Ca2CoSi2O7 (P-421m), In substituting for Co, 1 in 4 | r2SCAN | net spin moment of the cell 10 μB | largest spin moment on one atom 2.542 μB
thortveitite (Sc2Si2O7), Ni(Sc), substituted fraction x = 1/6 | LDA+U | net spin moment of the cell 3 μB | largest spin moment on one atom 2.040 μB
SrH4O2Cl2 (C2/c), S(Cl), substituted fraction x = 1/8 | rVV10 | net spin moment of the cell 1 μB | largest spin moment on one atom 0.490 μB
VLi3OF5 (P1), Vac(F)⁰ (site 3 of 5), 30-atom simulation cell | r2SCAN | net spin moment of the cell 4 μB | largest spin moment on one atom 1.409 μB
VLi2GeO5 (P4/nmm), Mg(Li), doped with 12.5% magnesium | HLE16 | net spin moment of the cell 5.003 μB | largest spin moment on one atom 1.692 μB
NiTeO4 (Imma), Li(i)⁰, 24-atom simulation cell | r²SCAN+rVV10 (remark: not the ground state; doubtful: the moment doesn't fit the electron count, so bands are partly filled on this k-mesh) | net spin moment of the cell 8.529 μB | largest spin moment on one atom 1.669 μB
AlIn3Se6 (Cm), Hg(In) (4-fold site), substituted fraction x = 1/12 | DD-RSH-CAM (remark: doubtful) | net spin moment of the cell 1 μB
VLi2F6 (P42/mnm), Vac(Li)⁰, 36-atom simulation cell | HSE06 | net spin moment of the cell 3 μB | largest spin moment on one atom 0.968 μB
NiMg6O8 (Fm-3m), V(Mg)⁰, 30-atom simulation cell | r2SCAN | net spin moment of the cell 2 μB | largest spin moment on one atom 0.291 μB
B1 ZnO, vanadium-on-Zn substitution, doped with 12.5% vanadium | PBEsol (remark: doubtful: the moment doesn't fit the electron count, so bands are partly filled on this k-mesh) | net spin moment of the cell 2.76 μB | largest spin moment on one atom 2.182 μB
FrHClBr (Pm), V(Br)⁰, 32-atom simulation cell | r²SCAN+D3(BJ)-ATM | net spin moment of the cell 1 μB | largest spin moment on one atom 0.585 μB
TaTlRa2O6 (Fm-3m), Zn(Tl), substituted fraction x = 1/4 | r2SCAN | net spin moment of the cell 1 μB | largest spin moment on one atom 0.102 μB
tetragonal TiPbO3, Te(Pb), substituted fraction x = 1/8 | MGGAC | net spin moment of the cell 2.004 μB | largest spin moment on one atom 0.267 μB
Bi2RuLiO6 (P21/c), V(O)⁰ (4-fold site), 40-atom simulation cell | vdW-DF2 (remark: not the ground state; doubtful: the moment doesn't fit the electron count, so bands are partly filled on this k-mesh) | net spin moment of the cell 9.876 μB | largest spin moment on one atom 1.623 μB
US2O9 (P-1), Cu(i)⁰, 24-atom simulation cell | PBEsol | net spin moment of the cell 1 μB | largest spin moment on one atom 0.357 μB
Al4GaBN6 (P3), V(Ga)⁰, 72-atom simulation cell | rMGGAC | net spin moment of the cell 3 μB | largest spin moment on one atom 0.559 μB
MnLiO2 (Fddd), V(O)⁰, 32-atom simulation cell | WC | net spin moment of the cell 0.000 μB | largest spin moment on one atom 4.057 μB
SnZrS4 (Pmn21), Mo(Sn), substituted fraction x = 1/4 | LDA (remark: doubtful) | net spin moment of the cell 0.222 μB | largest spin moment on one atom 0.125 μB
K2AuMnBr6 (P-1), Pb substituting for K, 1 in 6 | OFR2 | net spin moment of the cell 13 μB | largest spin moment on one atom 4.095 μB
LiHFeAsO5 (P-1), Mg(Li), substituted fraction x = 1/4 | PBEsol (remark: not the ground state) | net spin moment of the cell 19 μB | largest spin moment on one atom 3.870 μB
Fe4LaSr3O12 (Im-3m), C(i)⁰, 40-atom simulation cell | r2SCAN (remark: doubtful) | net spin moment of the cell 34.18 μB
HP2-SiS2, Rh(Si) (site 3 of 3), substituted fraction x = 1/12 | PBEsol+SOC | net spin moment of the cell 0.997 μB | largest spin moment on one atom 0.411 μB | largest orbital moment on one atom, in size 0.003 μB
CmSe2 (P4/nmm), Br(Se) (8-fold site), substituted fraction x = 1/16 | HISS (remark: doubtful) | net spin moment of the cell 55.22 μB
scheelite-type VScO4 (I41/a), Vac(Sc)⁰, 24-atom simulation cell | r2SCAN | net spin moment of the cell 3 μB | largest spin moment on one atom 0.468 μB
GeBi4Te7 (P-3m1), Pt(Bi) (site 2 of 2), substituted fraction x = 1/12 | BEEF-vdW | net spin moment of the cell 0.992 μB | largest spin moment on one atom 0.221 μB
palmierite-type V2Sr3O8, Br(O) (2-fold site), substituted fraction x = 1/16 | r²SCAN+rVV10 | net spin moment of the cell 1 μB | largest spin moment on one atom 0.740 μB
GaCoMn2 (F-43m), vanadium-on-Co substitution, substituted fraction x = 1/8 | r²SCAN+rVV10 (remark: doubtful) | net spin moment of the cell 60.03 μB | largest spin moment on one atom 3.688 μB
double perovskite CoPb2TeO6 (C2/m), V(O)⁰ (site 1 of 2), 30-atom simulation cell | PBEsol | net spin moment of the cell 9 μB | largest spin moment on one atom 2.472 μB
InAg2NaCl6 (R3), Pb(In), substituted fraction x = 1/4 | PBEsol (remark: doubtful) | net spin moment of the cell 0.489 μB | largest spin moment on one atom 0.054 μB
LaSF (P63/mmc), V(S)⁰, 24-atom simulation cell | PBEsol | net spin moment of the cell 0.074 μB | largest spin moment on one atom 0.004 μB
InSiS3 (P-31m), Sb(Si), substituted fraction x = 1/6 | r²SCAN+D3(BJ) | net spin moment of the cell 0.991 μB | largest spin moment on one atom 0.150 μB
cubic CaF2, K(Ca), doped with 6.25% potassium | PBEsol+D3 (remark: doubtful) | net spin moment of the cell 0.245 μB | largest spin moment on one atom 0.014 μB